Crystal & Symmetry & Case & Method & Remark & Result \\
\hline
amorphous Al2O3 on amorphous InGa3Zn2O8 & - & added Al atom (bonded to 4 O at 1.77 to 1.85 Å; 2.1 Å into the amorphous InGa3Zn2O8 from the interface) at Al on Ga's site (charge 0; 2.1 Å into the amorphous InGa3Zn2O8 from the interface) in a stack & r²SCAN ΔSCF on HSE06 geometries & atoms' shifts narrowly missed their lab check; one small model of the interface; the frozen core made Al's shifts 12% off in test molecules; includes this model's interface dipole & Al 2p core-electron binding energy shift (ΔCEBE), zeroed at the interior average of the amorphous Al$_2$O$_3$ film without the defect 0.19 eV \\
NH$_2$- and H-covered (10$\bar{1}$0) face of AlN (one NH$_2$ on each topmost aluminum, one H on each topmost nitrogen) & - & etch step *Al + *NH2 + HCl(g) → *Al-Cl + NH3(g) (HCl turning NH2 into NH3; once the site has reacted with 1 HCl), 0.93 nm² cell & r²SCAN+rVV10 & not checked against measurements; a better way to the gas may need less; includes a rearrangement after desorption; includes the relief of any strain from the step before & energy required to desorb the volatile reaction product -1.95 eV \\
adsorbate-free Re(0001) surface & - & ordered monolayer of the thiol C18H38S (R-SH → RS* + ½ H2, R = octadecyl), 4.36 molecules per nm², 2 per cell & optB88-vdW on rev-vdW-DF2 geometries & not checked against measurements; noisy by about 0.05 eV & work function of the surface without the monolayer 5.26 eV \\
Sc in place of one Co atom 0.1 Å below the Co/Si-terminated CoSi(100) surface & - & Sc relaxes off the site & BEEF-vdW on rescaled rev-vdW-DF2 geometries & the same calculation in rev-vdW-DF2 missed its lab check on pure metals; the clean slab may be magnetic & Sc-for-Co substitutional energy E$_{subst}$ (reference states: pure solid Sc, pure ferromagnetic solid Co) -0.34 eV \\
hexagonal La2O3 & P-3m1 & C on O's site, net spin 2 μB at charge +2 and 1 μB at charge +1 & HISS & one charge is never the lowest (negative U); such barriers missed their lab check, and real ones can be far lower & classical e⁻ capture barrier (CCD curve crossing, q$_{initial}$ = +2) 0.35 eV; Marcus-theory energy barrier to electron capture, initial charge +2 0.32 eV \\
amorphous gallium zinc oxide with an atomic Ga:Zn ratio of 1:1 & - & Zn atom (neighbours O at 2.02, 2.02 and 2.08 Å; H at 1.58 Å; nearest metal Ga at 2.84 Å; 1.58 Å from the defect) at interstitial H (charge -1; as H on metal; nearest metals Zn at 1.6 Å, Zn at 1.8 Å, Ga at 3.1 Å, Ga at 3.2 Å and Zn at 3.3 Å) & r2SCAN & not checked against measurements; a learned potential made the glass; usually not the lowest form at this charge; without the cell's charged background, about 0.2 eV higher per unit of positive charge; with the core hole its sign may differ & initial-state Zn 1s core-level shift (CLS) from the mean Zn binding energy in the defect-free film 0.73 eV; initial-state Zn 1s core-level binding energy shift relative to the same atom in the defect-free structure 0.12 eV \\
the reaction MoOBr* → MoBr* + O* on Si-terminated hexagonal MoSi2(10-11) & - & - & RPBE//rev-vdW-DF2 & this method puts whole depositions too far uphill & energy change of the surface reaction, each species adsorbed on its own -0.38 eV \\
H$_2$O$_2$/HCl-mediated oxidation of the Si-Si bond of SiH(OSiH$_3$)(SiH$_3$)-SiH$_3$ (cluster model for native silicon oxide) in water & - & 3 further explicit waters, etchant at 1 mol/L, its parts already together, one-step oxidation & PBE0-D3(BJ)/SMD//B3LYP-D4 & this method missed its lab check & largest free energy barrier at 25 °C measured from the reactants or any preceding minimum 107.1 kJ mol⁻¹; lg(k/s⁻¹) per bond from Eyring theory at 25 °C and c(preassociated etchant) = 1 mol/L -6.0 \\
single Au adatom on 3% biaxially tensile-strained Ru(0001) & - & - & r²SCAN+rVV10 & not checked against measurements & adatom migration barrier for hopping in the most favourable direction 0.122 eV \\
N dangling bond (backed by two Si) near the interface of Si$_3$N$_4$ on Si(001) & - & 3.0 Å into the amorphous Si3N4 from interface 1, total charge 0, reaction: N-H + H′2 → N-H′ + HH′ & HISS & one path at one site in one model; not checked against measurements & initial state (IS) energy with the noninteracting neutral passivated defect and H$_2$ gas molecule as the reference 0.32 eV; E$_{TS}$ − [E(neutral passivated site) + E(H$_2$, gas)] 2.51 eV \\
aqueous cleavage of the In-O bond of In(OH)2(H2O)-OGa(OH)2(H2O) (a cluster model of an oxide of In, Ga, Zn or Sn, such as IGZO or ITO) by HF with H3O⁺ & - & 3 further explicit waters, etchant at 1 mol/L, its parts already together, a path on which the metal first binds the new group & ωB97M-V/C-PCM//B3LYP-D4 & this method missed its lab check; the change with temperature is unreliable; the metal has fewer neighbors than in many solids, so may react far more easily than its film; the metal may hold too few waters; ωB97M-V's barriers on metals are below measured ones; forms with a further bridge, which can be much lower, were left out & lg(k/s⁻¹) per bond from Eyring theory at 80 °C and c(preassociated etchant) = 1 mol/L 6.6 \\
the gas-phase dissociation NbCl4(NEtMe)⁺ → NbCl3(NEtMe) + Cl⁺ & - & - & ωB97M-V//ωB97X-D3(BJ) & not checked against measurements; the ion is at best metastable & D(0 K) 7.50 eV \\
InAl$_{3}$As$_{4}$ & P$\bar{4}$3m & substitutional Br on the As site, an ordered alloy & DD-RSH-CAM & - & trap level E$_t$ − E$_v$ (2+/0) 1.54 eV; trap depth E$_c$ − E$_t$ (2+/0) 0.72 eV \\
InAlP$_2$ (P-4m2) with 3.12% O substitution for P (6.8×10²⁰ cm⁻³) & - & ordered alloy, periodic array of neutral dopants, at the undoped r2SCAN lattice, no spin-orbit coupling & r2SCAN & not checked against measurements & height of the conduction valley at 0.21 of the Γ-to-Z distance above the conduction band minimum in the pristine host 0.134 eV; change on doping in the energy of the conduction valley at 0.21 of the way from Γ to Z relative to the band edge -0.020 eV; R-valley energy referenced to the CBM in the undoped host 0.267 eV; doped-minus-undoped energy of the conduction valley at R relative to the conduction band edge 0.037 eV \\
monoclinic hafnium oxide & - & tin-carbon pair (Sn$_{\mathrm{Hf}}$–C$_{\mathrm{O}}$), charge -1, spin 1/2, on the O site with 4 Hf at a mean 2.20 Å, about C1 symmetry, nucleus: O with 3 Hf at 2.08 to 2.14 Å, 2.68 Å from the atom with the most spin & r²SCAN on HSE06 geometries & this charge is never the stable one; in a test radical the isotropic part was over 25% off the all-electron value & ¹⁷O Fermi contact term -16.1 MHz; anisotropic ¹⁷O hyperfine coupling constant b (A∥ = a + 2b) -7.70 MHz \\
amorphous In-Ga oxide (In:Ga = 1:5) & - & O atom (neighbours Ga at 1.86 Å (which has 4 O), Ga at 1.93 Å (5 O), In at 2.06 Å (5 O); 3.76 Å from the defect) at an O vacancy (charge 0; the missing O was bonded to 3 Ga; nearest metals Ga at 1.5 Å, Ga at 1.6 Å, Ga at 2.3 Å, In at 3.5 Å and Ga at 3.7 Å) & r²SCAN with half a core hole & such values missed their lab check; a learned potential made the glass & defect-induced shift of the same atom's O K-edge onset -0.36 eV; O K-edge absorption centroid shift relative to the same atom without the defect 0.02 eV \\
H diffusion along the coincidence interface of Mo(110) with TiN(001) & - & matched at 12:10 surface cells, rotated by 26.2°, TiN strained by -1.9% and -4.1% & PBEsol & the same calculation in r2SCAN missed its lab check; an idealized interface & activation enthalpy of diffusion in the [$\bar{1}$11] direction, including any defect formation enthalpy 0.59 eV; activation enthalpy of diffusion in the [1$\bar{1}$2] direction, including any defect formation enthalpy 0.59 eV; activation energy in the easiest direction minus the bulk value 0.43 eV; Q$_{gb}$ − Q$_v$ + E$_{seg}$ (minimum over directions, E$_{seg}$ < 0 for segregation) -0.60 eV \\
(010)-oriented β-Ga$_2$O$_3$ with a hydroxylated surface (terminal OH: 5.8 × 10¹⁴ cm⁻², bridging OH: 5.8 × 10¹⁴ cm⁻²) & - & C atom (in C2H6GaO; bonded to 3 H and O) of the adsorbed product of the step O-GaMe2* + N2O → O-GaMe(OMe)* + N2 (earlier: GaMe3 binds at O-H and loses Me as CH4), coverage 0.73 per nm² & HSE06 ΔSCF on r²SCAN+rVV10 geometries & not checked against measurements; the product may have lower forms & shift in carbon 1s binding energy from that of carbon bonded to 3 H and Ga in trimethylgallium vapour 1.80 eV \\
reaction Ru(C6H6)(chd)* → Ru(cyclo[CCHCHCHCHCH])(chd)* + H* on Al/Ru-terminated RuAl(110) & - & chd: 1,3-cyclohexadiene & harmonic transition-state theory on rev-vdW-DF2 & this method missed its lab check on barriers; an adsorbate's ring lies on the surface, and has nearly left its metal & log10 of the reverse rate coefficient in s⁻¹ per surface site at 300 °C, for unit coverages of the reacting species -10.3 \\
the gas-phase protolysis MoO2(CH3O)Cl + CH3OH → MoO2(CH3O)2 + HCl & - & - & ωB97M-V//ωB97X-D3(BJ) & this method missed its lab check on transition metals' reaction enthalpies & enthalpy change from reactants to products at 298 K 14.8 kJ mol⁻¹; reaction Gibbs free energy (T = 100 °C, p = 1 bar) 23.4 kJ mol⁻¹; reaction Gibbs free energy (T = 200 °C, p = 1 bar) 26.2 kJ mol⁻¹; reaction Gibbs free energy (T = 300 °C, p = 1 bar) 28.9 kJ mol⁻¹; reaction Gibbs free energy (T = 400 °C, p = 1 bar) 31.6 kJ mol⁻¹ \\
[Y(C$_{10}$H$_{12}$N$_2$O$_8$)(H$_2$O)$_2$]⁻(aq) & - & dodecahedral, singlet, ligand bound by 2 amine N and 4 carboxyl O; ligand, in any protonation state: ethylenediaminetetraacetate & B3LYP-D4/C-PCM with no outer waters & - & distance from the most positive H to its bonded O atom 0.971 angstrom; ZPE correction 748.5 kJ mol⁻¹; CN_Y 8 \\
homogeneous gas-phase protolytic reaction between Rh(NH$_2$)$_2$Cl and NH$_3$ producing Rh(NH$_2$)$_3$ and HCl & - & - & PW6B95-D3(BJ)//ωB97X-D3(BJ) & the same calculation in ωB97M-V missed its lab check on activation energies; DFT didn't confirm the whole path; the saddle lies below the separated products; part of the path wasn't followed, so the barrier may be higher & enthalpy of the singlet transition state relative to the separated reactants at 298 K 49.2 kJ mol⁻¹ \\
Mn 3-atom cluster supported on TiN(111) with a complete NH layer occupying the next layer of N sites & - & - & r²SCAN+rVV10 & an idealized termination; this method missed its lab check; reactions weren't searched for, so a lower one may exist & energy difference E(surface bonds broken) − E(lowest intact form) -1.85 eV \\
antimonselite (antimony selenide) & - & gadolinium at the antimony position (Gd$_{\mathrm{Sb}}$), on the 4c site with 6 Se neighbours at a mean 2.95 Å, with chemical potentials relative to the elements of 0 eV for Gd and 0 eV for Sb & r²SCAN+rVV10 with HSE06 band edges & the guest's 4f shell is frozen; not checked against measurements & formation energy at the VBM for charge state +2 -5.06 eV; formation energy at the VBM for charge state +1 -4.48 eV; formation energy at the VBM for charge state 0 -4.51 eV; formation energy at the VBM for charge state -1 -2.91 eV; formation energy at the VBM for charge state -2 -1.92 eV; E$_{form}$ (E$_F$ at midgap) -4.51 eV \\